First-principles data

DFT-PBEsol gives LiLuS2 (R-3m) a second-order elastic constant C13 of 25.05 GPa, a second-order elastic constant C33 of 84.45 GPa, a second-order elastic constant C44 of 27.42 GPa, a ν (Hill average) of 0.227, a polycrystalline longitudinal sound velocity of 4.365 km/s and a polycrystalline transverse sound velocity of 2.593 km/s.